At the HSE level, a (010)-oriented Ca3Ga2Ge4 surface (C2/m) (film thickness 8.2 Å) (remark: doubtful: the cells may differ in a second way, such as a distortion that only some of them made, so their differences needn't come from the stated change) shows an average DOS within approximately ±0.2 eV of the Fermi level of 0.193 states/eV per atom.
According to LDA, a (010)-oriented Sr4Cu2Al3 surface (C2/m) (film thickness 8.0 Å) has an average DOS within approximately ±0.2 eV of the Fermi level of 0.676 states/eV per atom.
At the GGA-PBEsol level, Zr3CoNi2Al3 (P-62m) shows an average DOS within approximately ±0.2 eV of the Fermi level of 0.711 states/eV per atom, a VRH shear modulus G of 53.52 GPa, an aggregate Young's modulus Y (VRH) of 143.5 GPa, an elastic stiffness coefficient c11 of 224.7 GPa, an elastic stiffness coefficient c12 of 89.28 GPa and an elastic stiffness coefficient c13 of 139.4 GPa.
At the r²SCAN level, a (010)-oriented Ni2AlP surface (P21/c) (film thickness 8.2 Å) shows an average DOS within approximately ±0.2 eV of the Fermi level of 0.494 states/eV per atom.
At the GGA-PBEsol level, a (001) film of Hf2O (about 8 Å thick, with Ti for the outermost Hf) shows an average DOS within approximately ±0.2 eV of the Fermi level of 0.932 states/eV per atom.
At the r²SCAN level, a (100)-oriented YIr2P2 surface (P4/nmm) (film thickness 4.1 Å) shows an average DOS within approximately ±0.2 eV of the Fermi level of 0.749 states/eV per atom.
According to LDA, a (10-11)-oriented V2S3 surface (R-3c) (film thickness 9.3 Å) has an average DOS within approximately ±0.2 eV of the Fermi level of 0.807 states/eV per atom.
At the r2SCAN+SOC level, a (10-10)-oriented Hf2N surface (P-3m1) (film thickness 13.9 Å) shows an average DOS within approximately ±0.2 eV of the Fermi level of 0.817 states/eV per atom.
At the r2SCAN+rVV10+SOC level, the (11-20) surface of Zr2In (P63/mmc) (10.0 Å film) shows an average DOS within approximately ±0.2 eV of the Fermi level of 1.134 states/eV per atom.
At the r2SCAN+SOC level, the (001) surface of LaAu6 (C2/c) (8.9 Å film) shows an average DOS within approximately ±0.2 eV of the Fermi level of 0.282 states/eV per atom.
At the LDA level, the (100) surface of SrRhGe3 (I4mm) (8.8 Å film) shows an average DOS within approximately ±0.2 eV of the Fermi level of 0.588 states/eV per atom.
According to LDA, a (010)-oriented RuRhPtAl3 surface (Amm2) (film thickness 4.2 Å) has an average DOS within approximately ±0.2 eV of the Fermi level of 0.633 states/eV per atom.
At the GGA-PBEsol level, a (001)-oriented Hf2Mo2C3 surface (C2/m) (film thickness 10.4 Å) shows an average DOS within approximately ±0.2 eV of the Fermi level of 0.601 states/eV per atom.
According to GGA-PBEsol, a (100)-oriented Nb8Mn surface (I4/mmm) (film thickness 14.5 Å) has an average DOS within approximately ±0.2 eV of the Fermi level of 1.041 states/eV per atom.
At the GGA-PBEsol level, a (110)-oriented Y2NiN2 surface (I4/mmm) (film thickness 9.7 Å) shows an average DOS within approximately ±0.2 eV of the Fermi level of 0.201 states/eV per atom.
According to vdW-DF-cx, MnFePtNi3 (P4mm) has an average DOS within approximately ±0.2 eV of the Fermi level of 1.376 states/eV per atom, a spin polarisation in the vicinity of the Fermi level of -17.29 % and a largest local spin magnetic moment μ_spin of 3.010 Bohr magnetons.
At the GGA-PBEsol level, Sc2CoAl4Ge2 (I4/mmm) shows an average DOS within approximately ±0.2 eV of the Fermi level of 0.269 states/eV per atom, a VRH shear modulus G of 64.61 GPa, an aggregate Young's modulus Y (VRH) of 160.6 GPa, an elastic stiffness coefficient c11 of 206.9 GPa, an elastic stiffness coefficient c12 of 51.71 GPa and an elastic stiffness coefficient c13 of 49.79 GPa.
According to GGA-PBEsol, Zr2W2C3 (R-3m) has an average DOS within approximately ±0.2 eV of the Fermi level of 0.364 states/eV per atom, a VRH shear modulus G of 144.6 GPa, an aggregate Young's modulus Y (VRH) of 369.8 GPa, an elastic stiffness coefficient c11 of 494.0 GPa, an elastic stiffness coefficient c12 of 127.6 GPa and an elastic stiffness coefficient c13 of 196.1 GPa.
According to r²SCAN, Au2Sn2Sb (Cmc21) has an average DOS within approximately ±0.2 eV of the Fermi level of 0.395 states/eV per atom.
At the GGA-PBEsol level, Ir3RhAl4 (I4/mmm) shows an average DOS within approximately ±0.2 eV of the Fermi level of 0.292 states/eV per atom, a VRH shear modulus G of 109.5 GPa, an aggregate Young's modulus Y (VRH) of 284.8 GPa, an elastic stiffness coefficient c11 of 399.7 GPa, an elastic stiffness coefficient c12 of 131.8 GPa and an elastic stiffness coefficient c13 of 183.8 GPa.
According to LDA, a (110)-oriented HfZrAg surface (P4/mmm) (film thickness 6.8 Å) has an average DOS within approximately ±0.2 eV of the Fermi level of 1.506 states/eV per atom.
At the LDA level, delta-Pd2Al3 (P-3m1) shows an average DOS within approximately ±0.2 eV of the Fermi level of 0.232 states/eV per atom.
At the LDA level, a (11-20) thin film of IrB (thickness ≈ 14 Å, Rh substituted for the outermost Ir) shows an average DOS within approximately ±0.2 eV of the Fermi level of 0.482 states/eV per atom.
At the r2SCAN-L level, SrZn (Pnma) shows an average DOS within approximately ±0.2 eV of the Fermi level of 0.860 states/eV per atom.